Calculated properties

Compound  Space group  System  Functional  Remark  Formation energy [eV]
In5Bi2Te  Fmm2, #42  neutral V(In) defect (next to 4 In and 1 Te), 32 atoms per supercell, pure elements as reference  SevenNet-0 (machine-learned potential)  -  0.21
CuPS  Pnma, #62  neutral S(P) defect, 24 atoms per supercell, pure elements as reference  PBEsol  -  1.03
ScZnVO4  Imma, #74  neutral Sc(Zn) defect, 28 atoms per supercell, pure elements as reference  AM05  doubtful: it includes the strain energy of another functional's geometry  -3.73
Hf12ZrAl3  P4/mmm  neutral Hf-on-Al antisite (site 2 of 2), 32-atom cell, from the pure elements  PBEsol  -  1.55
SnGe2C  P-6m2, #187  neutral C(i) defect, 32 atoms per supercell, pure elements as reference  r2SCAN  -  3.39
Zr6GeSb2  P31m, #157  neutral V(Sb) defect, 27 atoms per supercell, pure elements as reference  vdW-DF-C09  doubtful: it includes the strain energy of another functional's geometry  4.49
In2GaSe3  C2/m, #12  neutral V(Ga) defect, 36 atoms per supercell, pure elements as reference  PET-OMat-S+D3(BJ) (machine-learned potential)  -  2.79
Cd3SSe2  P63mc, #186  neutral Cd(i) defect, 48 atoms per supercell, pure elements as reference  SevenNet-l3i5 (machine-learned potential)  -  1.13
Ta3Ti2C5  R-3m, #166  neutral Ta(Ti) defect, 40 atoms per supercell, pure elements as reference  r2SCAN  -  0.43
Y5Ru2Au  Fmmm  neutral Ar interstitial, 32-atom cell, from the pure elements  HSE06  doubtful: it includes the strain energy of another functional's geometry  3.89
Hf2SeTe3  P-3m1  neutral Hf interstitial, 36-atom cell, from the pure elements  r²SCAN+SOC  doubtful: it includes the strain energy of another functional's geometry  0.04
ScSbTe  I4/mmm  neutral Sb vacancy, 30-atom cell, from the pure elements  r²SCAN+D3(BJ)-ATM+SOC  doubtful: it includes the strain energy of another functional's geometry  -0.49
Cd2HgZnS4  P1, #1  neutral V(Cd) defect (site 2 of 2), 32 atoms per supercell, pure elements as reference  r2SCAN  -  4.31
HfTiMo2N2  Pm  neutral Hf interstitial, 24-atom cell, from the pure elements  PBEsol  -  7.21
Sr4Zr4O11  P1, #1  neutral V(Zr) defect (site 3 of 4), 38 atoms per supercell, pure elements as reference  HSE06  -  1.68
ordered Sn0.25Si0.25Ge0.5  Pm, #6  neutral V(Sn) defect (next to 3 Ge and 1 Sn), 32 atoms per supercell, pure elements as reference  PBEsol  -  1.96
Y5Ir2Pb  Fmmm  neutral Ir vacancy (site 2 of 2), 32-atom cell, from the pure elements  r²SCAN+SOC  doubtful: it includes the strain energy of another functional's geometry  2.40
Ca2Pt3Sb  R-3m  neutral Sb-on-Pt antisite, 24-atom cell, from the pure elements  MS2  doubtful: it includes the strain energy of another functional's geometry  0.97
Hf2TaNb3C6  P-3m1, #164  neutral V(C) defect (next to 6 Nb), 48 atoms per supercell, pure elements as reference  vdW-DF3-opt2  doubtful: it includes the strain energy of another functional's geometry  0.34
SrGa6  P4/mmm, #123  neutral Sr(i) defect, 28-atom supercell, Sr-rich conditions  HSE06  doubtful: it includes the strain energy of another functional's geometry  3.70
ScIn3S6  P21/m, #11  neutral V(S) defect (site 1 of 6), 40 atoms per supercell, pure elements as reference  PBEsol  -  1.73
TiFe2Al  Fm-3m, #225  neutral Al(Fe) defect, 32 atoms per supercell, pure elements as reference  r2SCAN  doubtful: it includes the strain energy of another functional's geometry  -0.10
Mo2N3  Cm, #8  neutral C(i) defect, 30-atom supercell, N-rich conditions  r²SCAN+D3(BJ)-ATM  doubtful: it includes the strain energy of another functional's geometry  3.14
Ba2ZrMoO6  I4/mmm  neutral O vacancy, 30-atom cell, from the pure elements  PBEsol  doubtful  5.97